compound, space group, case, theory, remark, result
RbHfF5, "Cmce, no. 64", point defect Sr_Rb, r²SCAN with HSE06 band edges, further charges may be stable, FWHM at 300 K of the luminescence from hole capture by a centre of charge 0 0.78 eV
Ba2ZnO3, "C2/c, no. 15", "point defect V_O, 4e site (0, 0.0, 0.25)", r²SCAN with HSE06 band edges, further charges may be stable, luminescence band width at 300 K for capture of an electron by the defect with charge +2 0.59 eV
θ-Al2O3, C2/m, "N on O's site, site 4i at 0.5 0 0.76", HSE06, -, FWHM at 300 K of the luminescence from hole capture by a centre of charge -1 0.81 eV
YAlTeO6, "P-31c, no. 163", point defect Te_Al, r²SCAN with HSE06 band edges, further charges may be stable, FWHM at 300 K of the luminescence from hole capture by a centre of charge +2 0.86 eV
monoclinic As2Se3, "P21/c, no. 14", "point defect Se_As, 4e site (0.37, 0.2, 0.76)", DD-RSH-CAM, -, FWHM at 300 K of the luminescence from hole capture by a centre of charge -1 0.37 eV
rutile TiO2, P42/mnm, Ag on Ti's site, DD-RSH-CAM, -, FWHM at 300 K of the luminescence from hole capture by a centre of charge -3 0.62 eV
K2TiO3, "Cmcm, no. 63", point defect V_K, r²SCAN with HSE06 band edges, further charges may be stable, luminescence band width at 300 K for capture of an electron by the defect with charge 0 0.66 eV
ZnAlON, "Pmc21, no. 26", point defect V_Al, r²SCAN with HSE06 band edges, further charges may be stable, FWHM at 300 K of the luminescence from hole capture by a centre of charge -2 0.51 eV
pyrite-type SnO2, Pa-3, V on Sn's site, r²SCAN with HSE06 band edges, further charges may be stable, FWHM at 300 K of the luminescence from hole capture by a centre of charge 0 0.50 eV
WSeS, "P-3m1, no. 164", point defect V_Se, r²SCAN+rVV10 with HSE06 band edges, -, FWHM at 300 K of the luminescence from hole capture by a centre of charge -1 0.18 eV
Ba2WO3F4, "Cc, no. 9", "point defect S_F, 4a site at (0.46, 0.17, 0.19)", r²SCAN with HSE06 band edges, further charges may be stable, FWHM at 300 K of the luminescence from hole capture by a centre of charge -1 0.69 eV
Ga3AlO6, P-1, "N on O's site, site 2i at 0.45 0.35 0.94", r²SCAN with HSE06 band edges, further charges may be stable, luminescence band width at 300 K for capture of an electron by the defect with charge 0 0.72 eV
LiSi2N3, "Cmc21, no. 36", point defect Si_Li, r²SCAN with HSE06 band edges, -, luminescence band width at 300 K for capture of an electron by the defect with charge +2 0.72 eV
Y2WO6, "P212121, no. 19", point defect Nb_W, r²SCAN with HSE06 band edges, -, luminescence band width at 300 K for capture of an electron by the defect with charge 0 0.71 eV
GaAlN2, Pmc21, Fe on Ga's site, r²SCAN with HSE06 band edges, -, FWHM at 300 K of the luminescence from hole capture by a centre of charge -1 0.51 eV
CaSn2F6, "P-1, no. 2", "point defect In_Sn, 2i position, fractional coordinates 0.49, 0.24, 0.13", r²SCAN+rVV10 with HSE06 band edges, -, luminescence band width at 300 K for capture of an electron by the defect with charge 0 0.64 eV
Si2ON2, "Cmc21, no. 36", point defect H_N, r²SCAN with HSE06 band edges, further charges may be stable, luminescence band width at 300 K for capture of an electron by the defect with charge +2 0.83 eV
Sr9Cu2Zn4O14, "C2/m, no. 12", "point defect V_O, 4i position, fractional coordinates 0.08, 0, 0.59", r²SCAN with HSE06 band edges, -, luminescence band width at 300 K for capture of an electron by the defect with charge +2 0.53 eV
Li3SbO4, P2/c, "O vacancy, site 4g at 0.26 0.14 0.02", r²SCAN with HSE06 band edges, further charges may be stable, luminescence band width at 300 K for capture of an electron by the defect with charge +1 0.75 eV
YAG (Y3Al5O12), Ia-3d, Zr on Y's site, HSE06, -, FWHM at 300 K of the luminescence from hole capture by a centre of charge 0 0.68 eV
tetragonal BaO2, I4/mmm, N on O's site, r²SCAN with HSE06 band edges, -, FWHM at 300 K of the luminescence from hole capture by a centre of charge -1 0.76 eV
wurtzite-derived BeSiN2, -, point defect Li_Be, r²SCAN with HSE06 band edges, further charges may be stable, luminescence band width at 300 K for capture of an electron by the defect with charge 0 0.69 eV
Li2MgBr4, "Cmmm, no. 65", point defect Mn_Mg, r²SCAN with HSE06 band edges, "Its formation energy is below zero at every Fermi level, so either the crystal takes up this defect in bulk, or a competing phase that would limit it isn't listed", luminescence band width at 300 K for capture of an electron by the defect with charge +1 0.53 eV
gittinsite (CaZrSi2O7), -, point defect Tm_Ca, r²SCAN with HSE06 band edges, further charges may be stable, FWHM at 300 K of the luminescence from hole capture by a centre of charge 0 0.75 eV